Calculated properties

| Compound | Symmetry | Case | Functional | Result |
|---|---|---|---|---|
| YPdAu4 | R3m | Pt_Pd center, 12.5% Pt | r2SCAN | electronic DOS in a window of about ±0.4 eV centered on the Fermi energy 0.401 states/eV per atom |
| Si5C3 | P3m1 | Li_i× center, 32-atom cell | HSE06 | electronic DOS in a window of about ±0.4 eV centered on the Fermi energy 0.097 states/eV per atom |
| Pd5Ni | C2/m | - | r2SCAN | electronic DOS in a window of about ±0.4 eV centered on the Fermi energy 1.084 states/eV per atom; spin polarization near EF -40.95 %; shear modulus (VRH average) 61.09 GPa; Hill Young's modulus EH 164.7 GPa; maximum local spin moment 1.253 Bohr magnetons; Poisson's ratio (Hill) 0.348 |
| Zr2Pd9Zn | P4/mmm | Ta substituting for Zr, 1 in 4 | HSE06 | electronic DOS in a window of about ±0.4 eV centered on the Fermi energy 0.224 states/eV per atom |
| PdRh2S4 | I41/amd | V_Rh× center, 28-atom cell | HSE12s | electronic DOS in a window of about ±0.4 eV centered on the Fermi energy 0.407 states/eV per atom |
| Sc3ZrSn2N2 | P3m1 | Ti_Zr center, 1 in 4 | BEEF-vdW | electronic DOS in a window of about ±0.4 eV centered on the Fermi energy 0.416 states/eV per atom |
| Ti5Si3 | P63/mcm | Co substituting for Ti (15-fold site), 1 in 20 | r2SCAN+rVV10 | electronic DOS in a window of about ±0.4 eV centered on the Fermi energy 0.699 states/eV per atom |
| La6Ir2PtNi | R3 | Au_Pt center, 1 in 4 | MS-B86bl | electronic DOS in a window of about ±0.4 eV centered on the Fermi energy 0.786 states/eV per atom |
| ordered Ta0.5Nb0.5C | R3m | O_C center (site 2 of 8), 4.17% O | HSE06 | electronic DOS in a window of about ±0.4 eV centered on the Fermi energy 0.268 states/eV per atom |
| HfTi6SiC4 | P-6m2 | - | r2SCAN | electronic DOS in a window of about ±0.4 eV centered on the Fermi energy 0.432 states/eV per atom |
| Fe5GaP | P4/mmm | Mn substituting for Fe (12-fold site), 1 in 20 | LDA | electronic DOS in a window of about ±0.4 eV centered on the Fermi energy 0.981 states/eV per atom; spin polarization near EF -55.30 %; net μ_spin per cell 40.2 Bohr magnetons; maximum local spin moment 2.567 Bohr magnetons |
| KLaTa2O6 | Fm-3m | Ca substituting for K, 1 in 4 | HSE06 | electronic DOS in a window of about ±0.4 eV centered on the Fermi energy 0.243 states/eV per atom |